[ωB97X-D3(BJ)] exchange reaction SiHCl(CH₃)₂(g) + SiH₄(g) → SiH₂ClCH₃(g) + SiH₃CH₃(g): activation entropy at 298 K and 1 bar (from separated reactants, singlet path) = -157.6 J/(mol K), zero-point contribution to the activation enthalpy (from separated reactants, singlet path) = 10.5 kJ/mol
[rev-vdW-DF2] TiF₃(a) → TiF₂(a) + F(a) on Ti₅Si₃(0001)-Si/Ti (remark: the program warned about an electronic state): Ti-F distance in the transition state (breaking bond) = 3.72 Å, magnitude of the transition state's imaginary frequency (rigid slab) = 83 cm-1, net Bader charge on the adsorbate in the transition state = -0.85 e, zero-point correction to the forward barrier = -0.01 eV
[r2SCAN] amorphous InGaZnO_x (In/Ga/Zn molar ratio 10/1/1), O atom (bonded to 2 In and 1 Zn; 3.93 Å from the defect) at an O vacancy holding one H (charge -1; as H on metal; the missing O was bonded to 4 In; nearest metals In at 2.0 Å, In at 2.5 Å, In at 2.5 Å, Ga at 2.7 Å and In at 3.2 Å) (remark: such values missed their lab check; a learned potential made the glass; it may ionize in a larger cell; metals trap two of the electrons, and in HSE06 such forms are almost never as stable as charge +1; includes a lasting rearrangement of the glass): quadrupole coupling C_Q of ¹⁷O = 2.69 MHz, field-gradient asymmetry η = 0.24
[ωB97M-V/C-PCM//B3LYP-D4] wet chemical oxidation of the Si-Si bond of Si(SiH₃)F₂-SiH₃ (Si cluster model) with aqueous H₂O₂, 6 additional explicit water molecules, 1 M etchant, stepwise oxidation (remark: this method missed its lab check; in ωB97M-V/SMD it lies below a neighboring minimum, so is no barrier from that side): Gibbs energy of the first transition state relative to the separated reactants (Si-O forms and H transfer, 25 °C) = 29.7 kJ/mol